Calculated properties

[LDA] BaSrMn2Sn2Sb2 (Amm2) (remark: doubtful: it includes the strain energy of another functional's geometry): enthalpy of mixing ΔH_mix from the Cmcm end members BaMnSnSb and SrMnSnSb = 4.878 meV/atom